compound  space group  case  functional  result
C  Fd-3m  interstitial Al, charge +2, 1 unpaired electron  r²SCAN  distance from Al to each of its 4th through 5th closest C neighbors 1.79 Å; k_stretch(Al–C) for the 4th–5th nearest C 22.5 eV/Å²; distance from Al to each of its 6th through 7th closest C neighbors 1.92 Å; k_stretch(Al–C) for the 6th–7th nearest C 13.0 eV/Å²; distance from Al to each of its 8th through 9th closest C neighbors 1.94 Å; k_stretch(Al–C) for the 8th–9th nearest C 11.7 eV/Å²
3C-SiC  F-43m  Al on Si's site, charge -1  GGA-PBEsol  Al–C interatomic distance (4 closest C neighbours) 1.97 Å; harmonic aluminum–carbon stretch constant for the 4 closest carbon atoms 8.8 eV/Å²